According to LAK on r2SCAN geometries, an O atom (bonded to 1 In and 2 Ga; 3.60 Å from the defect) at an O vacancy (charge 0; the missing O was bonded to 2 Ga and 1 Zn; nearest metals Ga at 1.4 Å, Zn at 1.4 Å, Ga at 2.1 Å, Zn at 3.5 Å and Zn at 3.6 Å) in a-InGaZnO4 (cooling rate 3 K/ps) (remark: such values missed their lab check; a learned potential made the glass) has an oxygen-17 quadrupolar coupling C_Q of 4.95 MHz.